DFT results

PBEsol (partly with r2SCAN force constants) + T-matrix gives an Ir dopant on a Ga site in gallium(III) arsenide (charge state +1, 1 unpaired electron) (remark: not checked against measurements; the defect's scattering is probably a little low; a charged defect's resonance can depend on the cell's size; leaves out scattering by the defect's spin or reorientation; rough, as its electronic state depends on the k-points) a lowest resonant phonon-scattering frequency (sharp or broad, from the scattering phase shifts) of 1.3 THz. r2SCAN + T-matrix gives a Nb dopant on a C site in 4H-carborundum (4H, C(k) site, q = +2, 1 unpaired e⁻, off-center Nb) (remark: not checked against measurements; the defect's scattering is probably a little low; a charged defect's resonance can depend on the cell's size; leaves out scattering by the defect's spin or reorientation) a lowest resonant phonon-scattering frequency (sharp or broad, from the scattering phase shifts) of 4.5 THz.